First-principles data

With r2SCAN, we obtain for Sr₄O(SeO₃)Se₂ [Pm] an elastic constant C11 of 108 GPa, an elastic constant C12 of 29.1 GPa, an elastic constant C13 of 27.9 GPa, an elastic constant C22 of 87.3 GPa, an elastic constant C23 of 46.1 GPa and an elastic constant C33 of 65.7 GPa.

Calculations on Y₆CrGe₂S₁₄ [P1] with r2SCAN yield an elastic constant C11 of 63.1 GPa, an elastic constant C12 of 56.8 GPa, an elastic constant C13 of 55.6 GPa, an elastic constant C22 of 119 GPa, an elastic constant C23 of 41.4 GPa and an elastic constant C33 of 118 GPa.

Calculations on CaLa2YSb4 [P2/m] with r2SCAN+rVV10 yield an elastic constant C44 of 41.8 GPa, an elastic constant C55 of 38.7 GPa, an elastic constant C66 of 24.2 GPa, an elastic constant C15 of -19.3 GPa, an elastic constant C25 of 19.4 GPa and an elastic constant C35 of -2.0 GPa.

With r2SCAN, we obtain for Nb₃NiAl₃Ge₂ [P-62m] an elastic constant C11 of 253 GPa, an elastic constant C12 of 137 GPa, an elastic constant C13 of 120 GPa, an elastic constant C33 of 259 GPa and an elastic constant C44 of 103 GPa.